Calculated properties

GeSi$_7$C$_7$Sn [P3m1, trigonal] was studied in GFN1-xTB (tight binding), where its second-order elastic constant C$_{44}$ equals 65.97 GPa, its Poisson's ratio (Voigt–Reuss–Hill average) equals 0.271, its empirical-model Hv equals 14.11 GPa, its longitudinal wave velocity of the polycrystalline aggregate equals 8.746 km/s, its polycrystalline transverse sound velocity equals 4.904 km/s and its θ$_D$ from elastic constants equals 698.1 K.